DFT results

r²SCAN run on a-In–Ga–Zn–O with cation ratio In:Ga:Zn = 3:1:2, In atom (bonded to 5 O; 3.91 Å from the defect) at an O vacancy holding one H (charge +1; as H on metal; the missing O was bonded to 2 In and 1 Ga; nearest metals In at 2.0 Å, In at 2.4 Å, Ga at 2.4 Å, Ga at 3.2 Å and Zn at 3.5 Å) (remark: not checked against measurements; a learned potential made the glass; without the cell's charged background, about 0.2 eV higher per unit of positive charge; with the core hole its sign may differ) finished: initial-state In 1s core-level shift (CLS) from the mean In binding energy in the defect-free film = 0.41 eV, initial-state contribution to the In 1s binding energy shift, referenced to the same atom with no defect present = -0.05 eV
a collision-limit estimate on ωB97M(2)//PBE0-D3(BJ) with Lindemann falloff run on gas-phase reaction CH3CH(CH3)NCHCHNH → CH3CHNCHCHNH + CH3 (remark: not checked against measurements) finished: upper-limit log10 k (k in s⁻¹) at 300 °C with 100 Pa of N2 as bath gas = -9.0
scalar-relativistic r²SCAN run on single gas-phase pair of neutral C and O atoms, lowest electronic state found, relative to the separated-atom limit (remark: not checked against measurements) finished: potential energy of interaction with the atoms 0.25 Å apart = 744.3 eV, potential energy of interaction with the atoms 0.3 Å apart = 507.6 eV, potential energy of interaction with the atoms 0.35 Å apart = 366.1 eV, potential energy of interaction with the atoms 0.4 Å apart = 268.7 eV, potential energy of interaction with the atoms 0.45 Å apart = 194.1 eV, potential energy of interaction with the atoms 0.5 Å apart = 136.9 eV
ωB97M-V/SMD//B3LYP-D4 run on the aqueous cleavage of the Nb-N bond of NbO(OH)2-NHNbO(OH)2 (a cluster model of the oxidised surface of a nitride of Nb) by HCl, 3 further explicit waters, etchant at 1 mol/L, its parts already together, a path on which the metal first binds the new group (remark: this method missed its lab check; no saddle was found, so a constrained structure stands in for it; includes the metal's uptake of water; the metal may hold too few waters; forms with a further bridge, which can be much lower, were left out) finished: TS2 electronic energy (Nb-N bond breaks, vs. free reactants) = -129.9 kJ mol⁻¹